DFT (PBE) gives NiCo2As2Cl2 (Cm) (shear strain of +0.75% between the [010] and [001] directions) a calculated bandgap energy of 0.00 eV.

rev-vdW-DF2 predicts that NbTiN2 (P4/mmm) (lattice parameters set to HfTiN2 values) has a calculated bandgap energy of 0.00 eV.

r²SCAN+rVV10 predicts that RuCu2Co2 (I4/mmm) (lattice parameters set to RuRh2Co2 values) has a calculated bandgap energy of 0.00 eV.

vdW-DF-cx gives ZrWO5 (I4mm) a calculated bandgap energy of 1.27 eV.

PBE0@PBE gives CaMg2PBi (P3m1) (+2.4% equibiaxial strain in (11-20)) a calculated bandgap energy of 1.59 eV.

DFT (PBEsol) predicts that CdHgSeTe (R3m) (+0.5% uniaxial strain along [0001]) has a calculated bandgap energy of 0.00 eV.

PW91 predicts that Zr2AuCuSi4 (P-4m2) has a calculated bandgap energy of 0.00 eV.

DFT-LDA gives Ag3In2CoO6 (C2/m) (on the lattice of Na3In2CoO6) a calculated bandgap energy of 0.00 eV.

AM05 predicts that cubic BaMoO3 (+1% equibiaxial strain in (110)) has a calculated bandgap energy of 0.00 eV.

LDA (VWN) gives Sc2InGaO6 (Cm) a calculated bandgap energy of 3.34 eV.

PBE+SOC gives TaRe (Cmmm) a calculated bandgap energy of 0.00 eV.

DFT-LDA gives B6N5P (P-6m2) a calculated bandgap energy of 0.48 eV.